First-principles data

- a single Au adatom on bare MgO(100): transition-state theory on r2SCAN+rVV10 (remark: this method missed its lab check on barriers) rate constant k_hop(25 °C) per path, easiest direction 240000 s⁻¹, rate constant k_hop(100 °C) per path, easiest direction 4.6e+06 s⁻¹, rate constant k_hop(250 °C) per path, easiest direction 1.3e+08 s⁻¹, rate constant k_hop(400 °C) per path, easiest direction 8.7e+08 s⁻¹
- tantalum nitride (Ta5N6) [P6_3/mcm], interstitial zirconium (Zr(i)) diffusion: PBEsol on r2SCAN geometries (remark: not checked against measurements; a lower path may be missing; may be a little too low, as the path may rely on the cell's periodic images) activation energy for migration in the [001] direction 6.76 eV, upper bound on the migration barrier for three-dimensional diffusion 7.30 eV, dissolution energy of Zr at the rate-limiting saddle point (reference: bulk zirconium) 6.46 eV, migration barrier for purely interstitial diffusion, without occupying a host lattice site 15.72 eV
- amorphous phase of In-Ga-Zn-O with 4:1:1 cation stoichiometry, Ga atom (neighbours O at 1.83, 1.89 and 1.91 Å; H at 1.60 Å; nearest metal Zn at 2.84 Å; 1.6 Å from the defect) at interstitial H (charge -1; as H on metal; nearest metals Ga at 1.6 Å, Zn at 1.8 Å, In at 2.5 Å, Zn at 2.7 Å and Ga at 3.1 Å): r2SCAN ΔSCF (remark: not checked against measurements; a learned potential made the glass; usually not the lowest form at this charge; includes a lasting rearrangement of the glass; without the cell's charged background, about 0.2 eV higher per unit of positive charge) Ga 2p core-level binding energy shift relative to the Ga average in the defect-free film -0.03 eV
- amorphous Ga-Zn mixed oxide with a molar Ga-to-Zn ratio of 1:2, O atom (bonded to 1 Ga and 3 Zn; 3.42 Å from the defect) at an O vacancy holding two H (charge +2; as one H on metal and a hydroxyl; the missing O was bonded to 1 Ga and 3 Zn; nearest metals Zn at 1.7 Å, Zn at 2.0 Å, Zn at 2.9 Å, Ga at 3.0 Å and Zn at 3.1 Å): LAK on r2SCAN geometries (remark: such values missed their lab check; a learned potential made the glass; includes a lasting rearrangement of the glass) ¹⁷O quadrupole coupling C_Q (eQV_zz/h) -1.90 MHz
- polar orthorhombic Hf0.5Zr0.5O2 (space group Pca2_1) with 6.25% of the cations replaced by Sc and 3.12% of the anions replaced by Cl, stress-free, one quasi-random Hf15Zr15Sc2O62Cl2 cell, uniform polarization reversal with oxygen crossing the cation planes, through Pbcm: r2SCAN+rVV10 average anion displacement relative to the cations 0.673 Å, average effective charge carried by an anion during switching -1.99 e
- SiO2(101) (α-cristobalite, 4.9 single silanols/nm²), band of the rock of CH3 bonded to C (mixed with the C-C stretch of CH3 bonded to C; the 4th highest in wavenumber of 5 such; 2 modes per cell) at the reacting site after the step O-HfCl3* + tBuOH → O-HfCl2(OtBu)* + HCl (earlier: HfCl4 binds at O-H and loses Cl as HCl), 1.6 nm² cell: r2SCAN+rVV10 (remark: the product may have lower forms) share of the assigned vibration in the band 51 %
- Si(001)–Si4O5N2 interface, Si atom (bonded to 2 O at 1.64 to 1.67 Å, 1 N at 1.73 Å and 1 Si at 2.42 Å; 1.5 Å from the defect's centre; 1.5 Å into the amorphous Si4O5N2 from the interface) at an N vacancy (charge 0; spin moment 1 μB; 0.4 Å into the amorphous Si4O5N2 from the interface) in a stack: HSE06 ΔSCF (remark: atoms' shifts narrowly missed their lab check; one small model of the interface; the mean of any spin-split line; the frozen core made Si's shifts 12% too large in test molecules) Si 2p chemical shift relative to the same atom in the absence of the defect -0.48 eV
- amorphous phase of In-Ga-Zn-O with 1:4:1 cation stoichiometry, O atom (bonded to 1 In, 1 Ga and 1 Zn at 1.86 to 2.20 Å), defect-free, quenched sample 3: r2SCAN with semicore states (remark: such values missed their lab check; a learned potential made the glass; the sign means little, as η is near 1) ¹⁷O quadrupole coupling C_Q (eQV_zz/h) 5.06 MHz
- amorphous In-Ga mixed oxide with a molar In-to-Ga ratio of 1:2, H atom (neighbours Ga at 1.72 Å (which has 4 O), Ga at 1.75 Å (4 O); nearest O at 2.48 and 2.54 Å) at an O vacancy holding one H (charge -1; as H on metal; the missing O was bonded to 1 In and 3 Ga; nearest metals Ga at 1.7 Å, Ga at 1.9 Å, Ga at 2.2 Å, In at 2.5 Å and Ga at 3.4 Å): r2SCAN (remark: such values missed their lab check, which had only other elements; a learned potential made the glass; it may ionize in a larger cell; metals trap two of the electrons, and in HSE06 such forms are almost never as stable as charge +1) quadrupolar coupling C_Q(²H) 0.082 MHz, electric field gradient asymmetry parameter 0.04
- o-hafnium oxide [Pca2_1], N(O)-N(O) complex, charge +3, at a 3-fold site of O and a 4-fold site of O, C1 symmetry, atom: one of the defect's two N, with 1 N and 3 Hf as neighbours: r2SCAN Einstein wavenumber ν̃_E in the stiffest direction with the remaining atoms held fixed 1403 cm^-1, ν̃_E (intermediate-stiffness axis, all other atoms fixed) 322 cm^-1, ν̃_E (softest axis, all other atoms fixed) 257 cm^-1
- monoclinic gallium oxide, C(O)-Li(Ga) complex, charge +1, spin 1/2, on the Ga site with 6 O at a mean 2.00 Å and the O site with 4 Ga at a mean 2.01 Å, about Cs symmetry, nucleus: O with 3 Ga at 1.83 to 1.88 Å, 2.62 Å from the atom with the most spin: r2SCAN on HSE06 geometries (remark: this charge is never the stable one) eQV_zz/h at the ¹⁷O nucleus 5.21 MHz, Voronoi spin population of the atom 0.038 electrons
- amorphous In-Ga mixed oxide with a molar In-to-Ga ratio of 1:1, O atom (neighbours Ga at 2.00 Å (which has 6 O), Ga at 2.01 Å (5 O), In at 2.09 Å (4 O), In at 2.36 Å (6 O)), defect-free, quenched sample 6: LAK ΔSCF on r2SCAN geometries (remark: not checked against measurements; a learned potential made the glass) O 1s core-level binding energy shift relative to the O average in the defect-free film -0.03 eV
- non-polar orthorhombic (Pbcn) HfO2 with Y on 6.25% of the cation sites and compensating vacancies on 1.56% of the O sites, with the dopants filling adjacent cation planes in turn, normal to the polar phase's c axis, stress-free, Hf30Y2O63 cell: r2SCAN (remark: not checked against measurements) energy above the polar orthorhombic phase (Pca2_1) 39.4 meV per formula unit
- hydroxylated (0001) surface of hexagonal La2O3 with 10.0 OH groups per nm², O atom (in CHO2; bonded to C, and to La of the surface; accepting 3 H bonds from O) of reacted HCOOH (split into CHO2 (on La) and H (on O)), coverage 0.83 per nm²: HSE06 ΔSCF on r2SCAN+rVV10 geometries (remark: its lab check passed, but had no case like this; one of several forms of this termination; the surface is metastable, as it has a lower form; the substrate's O line converged slowly; other products may be lower; a little less sure, as it converged slowly) O 1s chemical shift referenced to the substrate's own O 1s line 3.08 eV
- hydroxylated α-Al2O3(0001), with 15.3 bridging OH per nm², C atom (in a molecule with no bond to the surface; bonded to N and 3 C; one of 2 alike) of intact adsorbed SiH2(NHtBu)2, coverage 0.73 per nm²: PBEsol ΔSCF on r2SCAN+rVV10 geometries (remark: its lab check passed, but had no case like this) EB(C 1s) (adsorbate-free surface E_vac = 0, calibrated to one experimental line) 290.71 eV
- O/Si0.5Ge0.5(100)-p(2×2) (buckled dimers) at 13.1 O nm⁻², from the clean surface, removal of one surface atom as Ge(g), 1.23 nm² cell: HSE06//r2SCAN+rVV10 (remark: not checked against measurements; a rebuilt layer, which a real surface needn't reach; an upper bound; one random arrangement of the alloy) ΔE_removal at the most favorable site found, with any ligands drawn from the surface 4.11 eV